AgCuAu₂Sn₂ [Immm, No. 71], +2% biaxial strain in the (010) plane, other dimensions held by PBE → density of states within about 0.2 eV of the Fermi energy 0.381 states/eV per atom, mean in-plane normal stress in the tension-positive convention 3.192 GPa
Cs2AuAsI6 [P4/mmm], on the lattice of Cs2AuSbI6 by PBEsol (remark: doubtful) → density of states within about 0.2 eV of the Fermi energy 0.317 states/eV per atom
WNbS₄, free-standing 2D crystal by PBEsol → density of states within about 0.2 eV of the Fermi energy 0.454 states/eV per atom
fcc Ca [Fm-3m] by r2SCAN → density of states within about 0.2 eV of the Fermi energy 1.197 states/eV per atom, average vF 4.620 10⁵ m/s, GH 9.04 GPa, VRH Young's modulus 23.27 GPa, elastic stiffness coefficient c11 22.85 GPa, elastic stiffness coefficient c12 15.89 GPa; vs measured: shear modulus 7.38 GPa (348 K), Young's modulus 19.6 GPa (α (fcc)), C11 22.8 GPa (single crystal), C12 16 GPa (single crystal)
EuPd₂Ge₂ [P4/nmm, No. 129], +1.5% biaxial strain in the (110) plane by PW91 (remark: doubtful) → density of states within about 0.2 eV of the Fermi energy 0.977 states/eV per atom, electron spin polarization in an energy window around EF 48.21 %
Ru₇Ir₃ [P-6m2, No. 187] by PBE → density of states within about 0.2 eV of the Fermi energy 0.846 states/eV per atom
CdMn₄S₅ [R-3m, No. 166] by PBEsol → density of states within about 0.2 eV of the Fermi energy 0.468 states/eV per atom, electron spin polarization in an energy window around EF -18.41 %, maximum spin magnetic moment on a single atom 3.910 μ_B
WPt [P4/mmm, No. 123], -4.5% uniaxial strain along [110] by revPBE+SOC → density of states within about 0.2 eV of the Fermi energy 0.683 states/eV per atom, average vF 4.471 10⁵ m/s
AuSbO₂ [R-3m, No. 166], at 10 GPa by r2SCAN (remark: doubtful) → density of states within about 0.2 eV of the Fermi energy 0.051 states/eV per atom
WGeSi [I4mm, No. 107], -2% biaxial strain in the (001) plane by TPSS → density of states within about 0.2 eV of the Fermi energy 0.167 states/eV per atom, average vF 5.217 10⁵ m/s
hcp La [P63/mmc], -0.8% biaxial strain in the (0001) plane by LDA → density of states within about 0.2 eV of the Fermi energy 1.756 states/eV per atom, average vF 3.884 10⁵ m/s, elastic strain energy 0.679 meV per atom, mean in-plane normal stress in the tension-positive convention -0.435 GPa
BaPd₂PSb [P4mm, No. 99] by rVV10 (remark: doubtful) → density of states within about 0.2 eV of the Fermi energy 0.391 states/eV per atom
CdPbSe₂ [P4mm, No. 99], at 4 GPa by r2SCAN+rVV10 → density of states within about 0.2 eV of the Fermi energy 0.142 states/eV per atom
CuGaCd [Pmmm, No. 47], -2.25% biaxial strain in the (001) plane, other dimensions held by PBEsol → density of states within about 0.2 eV of the Fermi energy 0.299 states/eV per atom, average vF 10.57 10⁵ m/s
TiTa₂NbC₄ [C2/m, No. 12], -1% uniaxial strain along [100] by revTPSS → density of states within about 0.2 eV of the Fermi energy 0.324 states/eV per atom
Fe₂Rh₃In [P-3m1, No. 164], -1% biaxial strain in the (11-20) plane by PBEsol → density of states within about 0.2 eV of the Fermi energy 1.011 states/eV per atom, electron spin polarization in an energy window around EF -79.39 %, maximum spin magnetic moment on a single atom 3.136 μ_B, elastic strain energy 2.894 meV per atom, mean in-plane normal stress in the tension-positive convention -3.344 GPa
WSe3 [Pm-3m] by PBE → density of states within about 0.2 eV of the Fermi energy 0.731 states/eV per atom, average vF 5.696 10⁵ m/s
TaGe₂ [P6₂22, No. 180], +3% uniaxial strain along [0001], other dimensions held by PBEsol → density of states within about 0.2 eV of the Fermi energy 0.424 states/eV per atom, applied uniaxial stress (σ > 0 for tension) 11.29 GPa
TiCl₂, free-standing 2D crystal, on the lattice of TiS2 by LDA → density of states within about 0.2 eV of the Fermi energy 0.854 states/eV per atom
B1-MoN by LDA → density of states within about 0.2 eV of the Fermi energy 0.845 states/eV per atom, average vF 6.053 10⁵ m/s
beta-CoAl by WC → density of states within about 0.2 eV of the Fermi energy 0.391 states/eV per atom, average vF 3.367 10⁵ m/s
LaFeSi [P4/nmm, No. 129] by vdW-DF-cx → density of states within about 0.2 eV of the Fermi energy 0.921 states/eV per atom
Ag2Hg [P6/mmm] by PW91 → density of states within about 0.2 eV of the Fermi energy 0.323 states/eV per atom
Fe₂Co₂MnNi [P4/mmm, No. 123], on the lattice of Fe2Co2PtNi by PBE → density of states within about 0.2 eV of the Fermi energy 0.877 states/eV per atom, electron spin polarization in an energy window around EF -60.74 %, maximum spin magnetic moment on a single atom 3.239 μ_B